Calculated properties

## coherently strained W on Rh(111), 3 ML thick
r2SCAN+rVV10 results
remark: the slab's magnetism may be an artefact
work function (WF): 5.69 eV
closest film–substrate contact to Rh, first film layer: 2.66 Å
q_Bader per atom (first layer): 0.31 e
absolute Hirshfeld spin moment per atom of the top layer: 0.00 Bohr magnetons
top-layer εd relative to EF: 0.17 eV